rev-vdW-DF2 (on a learned potential's structures, which DFT didn't relax again where its forces were small, with any size correction from that potential's own relaxations) run on NaAcTi₂O₆ (#38), ion: Na, by: vacancy, directions: 1 finished: migration barrier for vacancy-mediated Na diffusion = 1.25 eV